Calculated properties

With r2SCAN+rVV10//rev-vdW-DF2, we obtain for the reaction MoCp(CO)2(NO)(g) + 1/2 CH3CH(CH3)OH(g) → Mo(s) + 1/2 CpH(g) + 1/2 CH3C(CH3)O(g) + 5/8 CH2CHCCH(g) + 3/2 CO2(g) + 1/2 HCN(g) + 1/4 N2(g) (remark: this method missed its lab check, putting depositions too far uphill) a ΔEel for the reaction of 0.92 eV, a reaction free energy at 200 °C with each gas at 1 bar of -0.94 eV, a reaction free energy at 300 °C with each gas at 1 bar of -1.30 eV and a reaction free energy at 400 °C with each gas at 1 bar of -1.65 eV.